DFT results

According to rigid-ion Morse (force field), SrCa3O4 (C2/m) has a bulk modulus of 106 GPa.
At the PBEsol level, ordered Sn0.5Ge0.5(110) surface (F-43m) (6.5 Å film, hydrogen-capped) shows a nucleus-to-nucleus film thickness excluding hydrogen atoms of 4.242 angstrom and a d_min (non-H atoms only) of 2.621 angstrom.